DFT results

orthorhombic ScCoSi (Pnma) / DFT (r2SCAN) / bulk modulus B0 127 GPa